Mo3AlMgLiO12 in P-1 / an independent-particle absorption spectrum (r2SCAN, shifted to HSE06's gap) / theoretical absorption onset offset E_onset − Eg 0.11 eV / Δn(589 nm) 0.038 / n at 589 nm 1.93
Ga2Au3Cs in Pnma, (210) facet / r2SCAN meta-GGA / surface energy 0.5 J m⁻²
CuBiS in Pnma / r2SCAN+rVV10 / formation energy per atom -0.2 eV per atom
Al2BeS4 in I-4 / HSE06 hybrid DFT / theoretical band-gap energy 3.9 eV
Magnéli phase V6O11 / r2SCAN+U, with HSE06's ε∞ / highest optical phonon frequency for q → 0 including the nonanalytic term 827 1/cm / static birefringence 2.32
Ba3Si2As4 in C2/c / r2SCAN+rVV10 / mass density 4.69 g/cm^3 / decomposition energy (negative if stable) -6 meV per atom / cohesion energy 4.17 eV per atom
SrPtCd in Pnma, (101) surface / r2SCAN meta-GGA / electron work function 2.6 eV
CdMg3S4 in P-43m / r2SCAN meta-GGA / κL along the highest-κ direction at 300 K (r2SCAN, BTE) 12.69 W/m·K
Nb2S in C2/m / r2SCAN meta-GGA / ratio of the two largest principal plasma energies (smaller/larger) 0.96 / solar-weighted absorptance of a planar surface 42 % / daylight transmittance at a film thickness of 200 nm 0.00 % / LSPR quality factor −ε′/ε″ (λ = 555 nm) 0.00 / reflectance at 555 nm 53 % / variation of reflectance R with polarisation at 555 nm 3 points
SnO in Cmcm / HSE06, on the structure from r2SCAN+rVV10 / high-frequency dielectric constant (HSE06) 6.80
Al3RhLi in Cmcm / r2SCAN+rVV10, from the optical spectrum / plasma frequency of the conduction electrons 4.92 eV
Co19Y5P12 in P-62m / r2SCAN, from the optical spectrum / plasma frequency of the conduction electrons 1.35 eV
HfSrGeO5 in C2/c / r2SCAN meta-GGA (remark: without LO-TO splitting) / highest-frequency Γ mode without LO–TO splitting 867 1/cm
CuLaSi in P63/mmc / r2SCAN meta-GGA / ρph(300 K) along the best-conducting direction (r2SCAN, SOC-corrected where applicable) 37.17 uOhm cm
Co2HfPa in I4/mmm / r2SCAN meta-GGA / formation energy per atom -0.1 eV per atom
In3MgSr in I-4m2 / r2SCAN meta-GGA / G 28 GPa / modulus of elasticity 68 GPa